Computed values

1. orthorhombic TiVGe<sub>2</sub>Si<sub>2</sub> in F222: optB88-vdW formation energy -0.21 eV/atom